First-principles data

At the DFT-r2SCAN level, the C–C interstitial–interstitial complex in Co (Fm-3m) (supercell of 108 sites, d(C–C) = 2.68 Å, 2 host neighbors in common, CN(C–Co) = 6 each) shows a change in the relaxation volume on pairing of 0.3 Å³, a largest displacement of a host atom of 0.14 Å, a Bader charge of C of -0.93 e and a shortest C-Co distance of 1.83 Å. At the DFT-r2SCAN level, the H_i-N_i defect pair in Nb (Im-3m) (108-site cell, d(H–N) = 3.31 Å, 1 host neighbor in common, CN(H–Nb) = 4, CN(N–Nb) = 6) shows a change in the relaxation volume on pairing of 0.2 Å³, a largest displacement of a host atom of 0.39 Å, a Bader charge of H of -0.67 e, a shortest H-Nb distance of 1.89 Å, a Bader charge of N of -1.71 e and a shortest N-Nb distance of 2.03 Å. According to DFT-r2SCAN, the chlorine-fluorine complex with each atom occupying its own ruthenium vacancy in an off-centre position in Ru (P6_3/mmc) (96-site cell, pair separation 2.94 Å (lattice sites 3.79 Å apart), no host neighbours in common, CN(Cl–Ru) = 3, CN(F–Ru) = 3) has a change in the relaxation volume on pairing of 0.1 Å³, a largest displacement of a host atom of 0.14 Å, a Bader charge of Cl of -0.49 e, a shortest Cl-Ru distance of 2.28 Å, a displacement of Cl off the lattice site of 0.61 Å and a Bader charge of F of -0.69 e.